DFT results

With WC, we obtain for calcium cobalt selenide (CaCo<sub>2</sub>Se<sub>4</sub>) (Fd-3m) a hole effective mass (harmonic mean over directions) of 1.768 m0.

Calculations on intermetallic CsRbGa<sub>6</sub> (Cm) with revPBE (remark: doubtful: the k-points may have missed a band edge, or a crossing of bands) yield a hole effective mass (harmonic mean over directions) of 0.168 m0.

Calculations on SiO<sub>2</sub> (Pna2<sub>1</sub>) (shear strain of +2.25% between the [100] and [010] directions) with optB88-vdW (remark: doubtful) yield a hole effective mass (harmonic mean over directions) of 2.352 m0.

Calculations on rhombohedral GeTe ((0001) biaxial strain, ε = +0.75%) with PBE (remark: doubtful) yield a hole effective mass (harmonic mean over directions) of 0.143 m0. Measurements on GeTe (R3m) find a hole mass of 0.3 m_e (2e+20 carriers per cm³, density-of-states).

Calculations on magnesium zinc oxide (MgZnO<sub>2</sub>) (P3m1) (+1.6% biaxial (0001) strain at constant perpendicular cell length) with PBE yield a hole effective mass (harmonic mean over directions) of 0.988 m0, a strain energy E<sub>s</sub> of 5.300 meV per atom and a mean in-plane stress σ<sub>∥</sub> (positive = tensile) of 4.360 GPa.

With r2SCAN+SOC, we obtain for barium hafnium lead oxide (Ba<sub>2</sub>HfPbO<sub>6</sub>) (P4/mmm) (ε_[001] = -1.2%, uniaxial) (remark: doubtful) a hole effective mass (harmonic mean over directions) of 0.567 m0.

With PBE, we obtain for InBAlN3 (P21) a hole effective mass (harmonic mean over directions) of 0.961 m0.

Calculations on a freestanding sheet of GaInSSe with LDA yield a hole effective mass (harmonic mean over directions) of 2.491 m0.

With PBE, we obtain for SnGeSi<sub>4</sub>N<sub>8</sub> (Pm) (remark: doubtful) a hole effective mass (harmonic mean over directions) of 1.469 m0.

With PBEsol, we obtain for tetragonal ZrO<sub>2</sub> (fixed SnO<sub>2</sub> cell) (remark: doubtful) a hole effective mass (harmonic mean over directions) of 1.251 m0.

Calculations on Pb<sub>2</sub>Cs<sub>2</sub>Cl<sub>3</sub>Br<sub>3</sub> (Pmmm) (ε_[010] = +0.8%, uniaxial) with PBEsol yield a hole effective mass (harmonic mean over directions) of 0.153 m0, a strain energy E<sub>s</sub> of 0.298 meV per atom and an applied uniaxial stress (σ > 0 for tension) of 0.401 GPa.

Calculations on SnSiC<sub>2</sub> (P-6m2) with rSCAN yield a hole effective mass (harmonic mean over directions) of 0.619 m0.